DFT results

Task: estimate the r2SCAN on HSE06 geometries result for F on O's site next to N on O's site in wurtzite ZnO (P63mc) (charge +1, spin 1/2, about Cs symmetry, nucleus: Zn with 3 O at 1.95 to 1.97 Å and 1 N at 2.03 Å, 2.03 Å from the atom with the most spin, mean of 2 alike).
Answer: ⁶⁷Zn quadrupolar coupling constant C<sub>Q</sub> 12.7 MHz and site spin magnetisation (Voronoi-cell integration) 0.055 electrons

Q: What does r2SCAN on HSE06 geometries give for Hf on In's site next to a vacancy of In in InGaZnO4 (P2/m) (Ga and Zn ordered in rows, charge -1, spin 1/2, on the In site with 6 O at a mean 2.19 Å and the In site with 6 O at a mean 2.19 Å, about C1 symmetry, nucleus: Zn with 5 O at 1.97 to 2.20 Å, 2.02 Å from the atom with the most spin)?
A: The ⁶⁷Zn quadrupolar coupling constant C<sub>Q</sub> is -11.0 MHz and the site spin magnetisation (Voronoi-cell integration) is 0.024 electrons.